DFT results

We ran DFT-PBEsol on the (010) surface of Sr2Ag2ZrS5 (space group C2/m) (3.9 Å film) and found that its electron affinity is 3.14 eV.
When the (100) surface of BaMgAgGe2 (space group I-4m2) (6.8 Å film) is calculated with HISS+SOC, the density of states within about 0.2 eV of the Fermi level is 0.384 states/eV per atom.
When the (001) surface of PaCl4 (space group I41/amd) (11.2 Å film) is calculated with DFT-r2SCAN (remark: doubtful), the theoretical band gap is 0.00 eV.
When a neutral C-on-Si antisite (C$_{\mathrm{Si}}$) in Ti$_2$CSi (space group No. 194) (32-atom supercell) is calculated with DFT-HSE06, the density of states within about 0.4 eV of the Fermi level is 0.312 states/eV per atom.